compound; case; method; remark; result
CCCCC* → CCCC* + C* on Ni/Si-terminated NiSi(111); -; rev-vdW-DF2; "not checked against measurements; the surface itself rearranges"; ΔE of reaction with adsorbates at infinite separation -0.16 eV
one adsorbed Au atom on an Co(0001) substrate; -; r2SCAN+rVV10; this method missed its lab check on metal adatoms; energy change on adsorbing an isolated atom on the surface (negative if bound) -3.606 eV
reactant-side complex of the vapor-phase reaction between MoOF4 and HOSiH2OSiH2OH that produces Mo(OSiH2OSiH2OH)(OH)F4; "singlet; path: proton relay through the neighboring OH; second reactant: a molecular model of a pair of neighbouring silanols; surface modeled: silica"; PW6B95-D3(BJ)//ωB97X-D3(BJ); not checked against measurements; enthalpy minus the summed enthalpies of the isolated reactants, all at 298 K -77.1 kJ mol⁻¹
Mo(110), with half a layer of O in threefold hollows (2×1); "F atom (in F5W; bonded to W, and to Mo of the surface; one of 2 alike) of the adsorbed product of the step WF6 → WF5* + F*, coverage 0.89 per nm²"; r2SCAN on r2SCAN+rVV10 geometries; the product may have lower forms; "ground-state partial charge on F from Bader analysis -0.71 e; QTAIM charge of F in the presence of the core hole, including the hole's charge -0.06 e; adsorbate's uptake of Bader electrons in response to core ionisation (overstates the charge transfer) 0.55"
[Ru(OH)4(H2O)2]⁻ in aqueous solution; oct., spin mult. 2; B3LYP-D4/C-PCM with no outer waters; -; "O–H bond length of the H with the most positive partial charge 0.972 Å; zero-point energy 265.1 kJ mol⁻¹; CN(Ru) 6"
ClF3 adsorbed at the bare TiN(111) surface terminated by Ti atoms; coverage 1.08 per nm², reacted: split into Cl (on Ti) and 3 × F (on Ti), 3 Cl-F bonds opened; r2SCAN+rVV10; "may include a change of the slab's magnetic state; the slab's magnetism is unchecked; the slab's magnetism is probably much exaggerated"; "closest bonding distance of adsorbate Cl to surface Ti 2.48 Å; closest bonding distance of adsorbate F to surface Ti 2.08 Å"
α-quartz SiO2; substitutional platinum on the silicon site (Pt_Si), charge 0, spin 1, about C2 symmetry, nucleus: Si with 4 O at 1.60 to 1.62 Å, 3.3 Å from the atom with the most spin, mean of 2 alike; r2SCAN on HSE06 geometries; the isotropic part lacks core polarization; "A_iso(²⁹Si) 3.97 MHz; ²⁹Si dipolar hyperfine coupling T (A∥ = a_iso + 2T) -0.46 MHz"
Si0.5Ge0.5(100)-(2×1), with one H on each dimer atom, after adsorbing 13.1 O per nm²; 1.23 nm² cell; HSE06//r2SCAN+rVV10; "a rebuilt layer, which a real surface needn't reach; one random arrangement of the alloy; r2SCAN+rVV10 missed its lab check on level shifts"; shift of the vacuum level from the unmodified surface, relative to the potential deep in the slab 0.32 eV